bare Cu(111), surface Cu atom (bonded to 9 Cu, and to Al of the adsorbate; level with the adsorbate-free surface's top heavy atom) beside intact adsorbed AlH3(NEtMe2), coverage 1.14 per nm² by PBEsol ΔSCF on r2SCAN+rVV10 geometries (remark: its lab check passed, but had no case like this; at best metastable, as a reacted form is lower) => core-level Cu 2p3/2 binding energy (from the Fermi level, calibrated to one measured line) 932.70 eV, core-level Cu 2p3/2 binding-energy shift (relative to the substrate's own line) -0.11 eV